Computed values

hydroxylated h-La2O3(0001) with 10.0 OH nm⁻², MoO2Cl2 adsorbed, in-plane cell area 1.20 nm²
functional: transition-state theory on optB88-vdW//r2SCAN+rVV10
remark: not checked against measurements; includes a surface proton's move; the slab has a lower form; the surface has many forms, and lower ones may exist
Arrhenius parameter Ea of molecular desorption at 250 °C: 2.81 eV
log10(k_des/s⁻¹) for molecular desorption at 150 °C: -14.6
log10(k_des/s⁻¹) for molecular desorption at 250 °C: -8.2
log10(k_des/s⁻¹) for molecular desorption at 350 °C: -3.9
log10(k_des/s⁻¹) for molecular desorption at 450 °C: -0.7

bare Mo(110) slab, MoO2Cl2 adsorbed on a full inhibitor layer of hexanethiol (bound by HexSH → C6H13S* + ½ H2; 5.9 per nm²), less one molecule per cell,, in-plane cell area 1.54 nm²
functional: transition-state theory on rev-vdW-DF2//r2SCAN+rVV10
remark: not checked against measurements; it binds more strongly between the inhibitors; the adsorbed precursor is ionized, so this holds only at about one per cell; the reference layer relaxed to a lower form; with estimated vibrations
Arrhenius parameter Ea of molecular desorption at 400 °C: 0.57 eV
log10(k_des/s⁻¹) for molecular desorption at 250 °C: 11.0
log10(k_des/s⁻¹) for molecular desorption at 400 °C: 12.2
log10(k_des/s⁻¹) for molecular desorption at 550 °C: 13.0

amorphous WO3 with 4.1 OH per nm² (a model of tungsten's native oxide), carrying the product of O-H* + Mo(NtBu)2(NMe2)2 → O-Mo(NtBu)2(NMe2)* + HNMe2, H2 adsorbed, 1.46 nm² cell
functional: transition-state theory on optB88-vdW//r2SCAN+rVV10
remark: not checked against measurements; one patch of a glass that a learned potential made; the precursor's own reaction is doubtful
Arrhenius parameter Ea of molecular desorption at 250 °C: 0.04 eV
log10(k_des/s⁻¹) for molecular desorption at 150 °C: 12.6
log10(k_des/s⁻¹) for molecular desorption at 250 °C: 12.7
log10(k_des/s⁻¹) for molecular desorption at 350 °C: 12.8
log10(k_des/s⁻¹) for molecular desorption at 450 °C: 12.8

hydroxylated monoclinic HfO2(-111), with 2.3 terminal OH and 2.3 bridging OH per nm², MoF6 adsorbed, 1.31 nm² cell
functional: transition-state theory on r2SCAN+rVV10
remark: not checked against measurements; includes a rearrangement of the surface; the adsorbed molecule has a nearly broken bond; the reference surface relaxed to a lower form
Arrhenius parameter Ea of molecular desorption at 250 °C: 2.64 eV
log10 of the pre-exponential factor for molecular desorption in s⁻¹ at 250 °C: 18.8
log10(k_des/s⁻¹) for molecular desorption at 150 °C: -12.7
log10(k_des/s⁻¹) for molecular desorption at 250 °C: -6.6
log10(k_des/s⁻¹) for molecular desorption at 350 °C: -2.6
log10(k_des/s⁻¹) for molecular desorption at 450 °C: 0.3

hydroxylated m-ZrO2(-111) surface (4.5 bridging OH/nm²), bis(acetylacetonato)dioxomolybdenum adsorbed, in-plane cell area 1.33 nm²
functional: transition-state theory on r2SCAN+rVV10
remark: not checked against measurements; includes a rearrangement of the surface
Arrhenius parameter Ea of molecular desorption at 250 °C: 2.09 eV
log10 of the pre-exponential factor for molecular desorption in s⁻¹ at 250 °C: 21.1
log10(k_des/s⁻¹) for molecular desorption at 150 °C: -3.8
log10(k_des/s⁻¹) for molecular desorption at 250 °C: 1.0
log10(k_des/s⁻¹) for molecular desorption at 350 °C: 4.2
log10(k_des/s⁻¹) for molecular desorption at 450 °C: 6.5

bare cubic TaN(100), distorted, tetrakis(dimethylamido)hafnium adsorbed, in-plane cell area 1.54 nm²
functional: transition-state theory on optB88-vdW//r2SCAN+rVV10
remark: not checked against measurements; a structure isn't fully relaxed; includes a rearrangement of the surface; its electronic state is in doubt; the ideal slab's distortion is peculiar to this cell
Arrhenius parameter Ea of molecular desorption at 250 °C: 3.63 eV
log10(k_des/s⁻¹) for molecular desorption at 150 °C: -19.4
log10(k_des/s⁻¹) for molecular desorption at 250 °C: -11.1
log10(k_des/s⁻¹) for molecular desorption at 350 °C: -5.5
log10(k_des/s⁻¹) for molecular desorption at 450 °C: -1.5

bare Cu(100) slab, tricarbonyl(trimethylenemethane)ruthenium adsorbed on a full inhibitor layer of aniline (bound by aniline → C6H6N* + ½ H2; 3.9 per nm²), in-plane cell area 1.01 nm²
functional: transition-state theory on optB88-vdW//r2SCAN+rVV10
remark: not checked against measurements; with estimated vibrations
Arrhenius parameter Ea of molecular desorption at 250 °C: 0.67 eV
log10(k_des/s⁻¹) for molecular desorption at 150 °C: 9.6
log10(k_des/s⁻¹) for molecular desorption at 250 °C: 11.1
log10(k_des/s⁻¹) for molecular desorption at 350 °C: 12.1

amorphous Si3N4 with 4.3 NH2 and 4.3 NH per 100 Å² of surface, tetrakis(dimethylamido)hafnium adsorbed on a full inhibitor layer of phenol (bound by phenol → C6H5O* + H*; 1.7 per nm²), less one molecule per cell,, in-plane cell area 1.16 nm²
functional: transition-state theory on r2SCAN+rVV10
remark: not checked against measurements; one patch of a glass that a learned potential made; the slab has a lower form; with estimated vibrations
Arrhenius parameter Ea of molecular desorption at 250 °C: 1.12 eV
log10 of the pre-exponential factor for molecular desorption in s⁻¹ at 250 °C: 22.9
log10(k_des/s⁻¹) for molecular desorption at 150 °C: 9.6
log10(k_des/s⁻¹) for molecular desorption at 250 °C: 12.1

TiN(100) (clean surface), RuO4 adsorbed on a full inhibitor layer of 2,2,6,6-tetramethyl-3,5-heptanedione (enol) (bound by Hthd → C11H19O2* + ½ H2; 1.7 per nm²), in-plane cell area 1.78 nm²
functional: transition-state theory on r2SCAN+rVV10
remark: not checked against measurements; its electronic state is in doubt; with estimated vibrations
Arrhenius parameter Ea of molecular desorption at 250 °C: 6.84 eV
log10 of the pre-exponential factor for molecular desorption in s⁻¹ at 250 °C: 17.8
log10(k_des/s⁻¹) for molecular desorption at 150 °C: -63.7
log10(k_des/s⁻¹) for molecular desorption at 250 °C: -48.1
log10(k_des/s⁻¹) for molecular desorption at 350 °C: -37.5

amorphous SiO2 film surface with an areal OH density of 4.1/nm², hydridodimethylaluminium adsorbed on a full inhibitor layer of (dimethylamino)trimethylsilane (bound by SiMe3(NMe2) + H* → SiC3H9* + C2H7N; 2.8 per nm²), in-plane cell area 1.45 nm²
functional: transition-state theory on ωB97M-V//r2SCAN+rVV10
remark: not checked against measurements; one patch of a glass that a learned potential made; the slab has a lower form; with estimated vibrations
Arrhenius parameter Ea of molecular desorption at 250 °C: 0.89 eV
log10(k_des/s⁻¹) for molecular desorption at 150 °C: 9.0
log10(k_des/s⁻¹) for molecular desorption at 250 °C: 11.1
log10(k_des/s⁻¹) for molecular desorption at 350 °C: 12.4

bare W(110) slab, bis(tert-butylimido)bis(dimethylamido)molybdenum adsorbed on a full inhibitor layer of aniline (bound by aniline → C6H6N* + ½ H2; 2.7 per nm²), in-plane cell area 1.48 nm²
functional: transition-state theory on optB88-vdW//r2SCAN+rVV10
remark: not checked against measurements; with estimated vibrations
Arrhenius parameter Ea of molecular desorption at 250 °C: 1.17 eV
log10(k_des/s⁻¹) for molecular desorption at 150 °C: 5.8
log10(k_des/s⁻¹) for molecular desorption at 250 °C: 8.5
log10(k_des/s⁻¹) for molecular desorption at 350 °C: 10.3

bare Rh(111) slab, bis(ethylcyclopentadienyl)ruthenium adsorbed on a full inhibitor layer of (dimethylamino)trimethylsilane (bound by SiMe3(NMe2) → SiC5H14N* + ½ H2; 2.0 per nm²), in-plane cell area 0.99 nm²
functional: transition-state theory on optB88-vdW//r2SCAN+rVV10
remark: not checked against measurements; crowded by its periodic images; its electronic state is in doubt; r2SCAN+rVV10's magnetism here may be an artefact; with estimated vibrations
Arrhenius parameter Ea of molecular desorption at 250 °C: 1.20 eV
log10(k_des/s⁻¹) for molecular desorption at 150 °C: 3.9
log10(k_des/s⁻¹) for molecular desorption at 250 °C: 6.7
log10(k_des/s⁻¹) for molecular desorption at 350 °C: 8.5

Si0.5Ge0.5(100) surface with each dimer's Si bearing OH and its Ge bearing H, on alternate sides of the dimer row, Mo(CO)6 adsorbed, in-plane cell area 1.22 nm²
functional: transition-state theory on HSE06-D3(BJ)//r2SCAN+rVV10
remark: not checked against measurements; one random arrangement of the alloy
Arrhenius parameter Ea of molecular desorption at 250 °C: 0.58 eV
log10(k_des/s⁻¹) for molecular desorption at 150 °C: 10.0
log10(k_des/s⁻¹) for molecular desorption at 250 °C: 11.4
log10(k_des/s⁻¹) for molecular desorption at 350 °C: 12.3
log10(k_des/s⁻¹) for molecular desorption at 450 °C: 12.9

bare Ru(10-10) slab, HfCl4 adsorbed on a full inhibitor layer of (dimethylamino)trimethylsilane (bound by SiMe3(NMe2) → SiC5H14N* + ½ H2; 2.2 per nm²), in-plane cell area 0.92 nm²
functional: transition-state theory on rev-vdW-DF2//r2SCAN+rVV10
remark: not checked against measurements; it binds more strongly between the inhibitors; its electronic state is in doubt; r2SCAN+rVV10's magnetism here may be an artefact; with estimated vibrations
Arrhenius parameter Ea of molecular desorption at 250 °C: 0.65 eV
log10(k_des/s⁻¹) for molecular desorption at 150 °C: 10.1
log10(k_des/s⁻¹) for molecular desorption at 250 °C: 11.6
log10(k_des/s⁻¹) for molecular desorption at 350 °C: 12.6

pristine amorphous Al2O3, bis(ethylcyclopentadienyl)ruthenium adsorbed on a full inhibitor layer of aniline (bound by aniline → C6H6N* + H*; 2.7 per nm²), less one molecule per cell,, in-plane cell area 1.11 nm²
functional: transition-state theory on rev-vdW-DF2//r2SCAN+rVV10
remark: not checked against measurements; crowded by its periodic images; one patch of a glass that a learned potential made; with estimated vibrations
Arrhenius parameter Ea of molecular desorption at 250 °C: 1.05 eV
log10(k_des/s⁻¹) for molecular desorption at 150 °C: 5.7
log10(k_des/s⁻¹) for molecular desorption at 250 °C: 8.1
log10(k_des/s⁻¹) for molecular desorption at 350 °C: 9.7

disordered RuO2/Ru(0001) with 3.8 OH nm⁻², a stand-in for ruthenium's native oxide, tricarbonyl(trimethylenemethane)ruthenium adsorbed on a full inhibitor layer of acetylacetone (enol) (bound by Hacac + OH* → C5H7O2* + H2O; 2.5 per nm²), less one molecule per cell,, in-plane cell area 1.57 nm²
functional: transition-state theory on r2SCAN+rVV10
remark: not checked against measurements; one patch of a glass that a learned potential made; with estimated vibrations
Arrhenius parameter Ea of molecular desorption at 250 °C: 0.78 eV
log10 of the pre-exponential factor for molecular desorption in s⁻¹ at 250 °C: 17.6
log10(k_des/s⁻¹) for molecular desorption at 150 °C: 8.2
log10(k_des/s⁻¹) for molecular desorption at 250 °C: 10.0
log10(k_des/s⁻¹) for molecular desorption at 350 °C: 11.2

hydroxylated (0001) face of hexagonal wurtzite ZnO with OH in bridging positions at 5.6 groups per nm², bis(ethylcyclopentadienyl)ruthenium adsorbed on a full inhibitor layer of aniline (bound by aniline + OH* → C6H6N* + H2O; 4.9 per nm²), less one molecule per cell,, in-plane cell area 1.44 nm²
functional: transition-state theory on HSE06-D3(BJ)//r2SCAN+rVV10
remark: not checked against measurements; the polar slab has an unscreened field; with estimated vibrations
Arrhenius parameter Ea of molecular desorption at 250 °C: 0.65 eV
log10(k_des/s⁻¹) for molecular desorption at 150 °C: 10.5
log10(k_des/s⁻¹) for molecular desorption at 250 °C: 12.0
log10(k_des/s⁻¹) for molecular desorption at 350 °C: 13.0

AlN(0001), with NH2 on three in four of the top Al atoms and NH3 on the rest, carrying the product of N-H* + Ru(EtCp)(dmpd) → N-Ru(EtCp)* + Hdmpd, H2 adsorbed, in-plane cell area 1.00 nm²
functional: transition-state theory on rev-vdW-DF2//r2SCAN+rVV10
remark: not checked against measurements; the polar slab has an unscreened field; the precursor's own reaction is doubtful
Arrhenius parameter Ea of molecular desorption at 250 °C: 0.04 eV
log10(k_des/s⁻¹) for molecular desorption at 150 °C: 11.5
log10(k_des/s⁻¹) for molecular desorption at 250 °C: 11.6
log10(k_des/s⁻¹) for molecular desorption at 350 °C: 11.6
log10(k_des/s⁻¹) for molecular desorption at 450 °C: 11.7

Si(100)-(2×1), with one H on each dimer atom, H2O adsorbed on a full inhibitor layer of butylphosphonic acid (bound by BuPO3H2 + H* → PC4H10O3* + H2; 5.1 per nm²), 1.18 nm² cell
functional: transition-state theory on ωB97M-V//r2SCAN+rVV10
remark: r2SCAN+rVV10 missed its lab check on layers' densities and losses
Arrhenius parameter Ea of molecular desorption at 250 °C: 0.36 eV
log10(k_des/s⁻¹) for molecular desorption at 150 °C: 11.9
log10(k_des/s⁻¹) for molecular desorption at 250 °C: 12.8

amorphous Ta2O5 film surface with an areal OH density of 4.7/nm², H2 adsorbed on a full inhibitor layer of ethanol (bound by EtOH + OH* → C2H5O* + H2O; 4.7 per nm²), in-plane cell area 1.27 nm²
functional: transition-state theory on HSE06-D3(BJ)//r2SCAN+rVV10
remark: r2SCAN+rVV10 missed its lab check on layers' densities and losses; one patch of a glass that a learned potential made; the slab has a lower form
Arrhenius parameter Ea of molecular desorption at 250 °C: 0.01 eV
log10(k_des/s⁻¹) for molecular desorption at 150 °C: 12.6
log10(k_des/s⁻¹) for molecular desorption at 250 °C: 12.6
log10(k_des/s⁻¹) for molecular desorption at 350 °C: 12.6
log10(k_des/s⁻¹) for molecular desorption at 450 °C: 12.6

bare Pt(111), tris(acetylacetonato)ruthenium adsorbed, 1.67 nm² cell
functional: transition-state theory on optB88-vdW//r2SCAN+rVV10
remark: not checked against measurements; its electronic state is in doubt; the adsorbed molecule has a nearly broken bond
Arrhenius parameter Ea of molecular desorption at 250 °C: 2.39 eV
log10(k_des/s⁻¹) for molecular desorption at 150 °C: -6.8
log10(k_des/s⁻¹) for molecular desorption at 250 °C: -1.3
log10(k_des/s⁻¹) for molecular desorption at 350 °C: 2.3
log10(k_des/s⁻¹) for molecular desorption at 450 °C: 5.0